Calculated properties

With r2SCAN meta-GGA, we obtain for a near-interface dangling-bond defect on a C atom bonded to three Si atoms, in SiO2 on the polar (0001)/(000-1) surfaces of 4H-SiC (0.8 Å into the 4H-SiC from interface 2, the C face, (000-1), of 4H-SiC against SiO2, total charge +1, reaction: among the atoms of C-H + H in a bond of the channel, a step that breaks C-H and Si-H and forms C-H and C-Si) (remark: one path at one site in one model; the products have a lower arrangement; the same calculation in HSE06 missed its lab check) a ΔE = E_final − E_initial of 0.06 eV.

Calculations on a Ga dangling bond (backed by three N) near the interface of SiO2 on the polar faces of GaN (0.7 Å into the GaN from interface 1, the Ga face, (0001), of GaN against SiO2, total charge 0, reaction: among the atoms of Ga• + H2S, a step that breaks Ga-O, Ga-O and S-H and forms Ga-H and Ga-S) with r2SCAN meta-GGA (remark: one path at one site in one model; not checked against measurements) yield a ΔE = E_final − E_initial of -1.14 eV.